| Compound | Space group | System | Theory | Remark | Surface energy γ relative to the bulk crystal and gas-phase H2 [J/m²] |
|---|---|---|---|---|---|
| 4H-Ge | - | (0001) surface plane, slab thickness 20.0 Å, H-passivated | PBEsol | - | 0.295 |
| 4H-SiC | P63mc | (10-10) surface, 8.0 Å film, hydrogen-capped | PBEsol+D3 | - | 0.083 |
| trigonal SiGe | P-3m1, No. 164 | (11-20) surface plane, slab thickness 5.9 Å, H-passivated | PBE | - | 0.225 |
| SnSi2Ge3 | Imm2 | (010) surface, 6.1 Å film, hydrogen-capped | PBE | doubtful: it includes the strain energy of another functional's geometry | 0.236 |
| cubic C | Fd-3m, No. 227 | (111) surface plane, slab thickness 10.3 Å, H-passivated | PBE | - | -0.971 |
| cubic SnGe | F-43m, No. 216 | (110) surface plane, slab thickness 8.6 Å, H-passivated | PET-OMat-S (machine-learned potential) | - | 0.341 |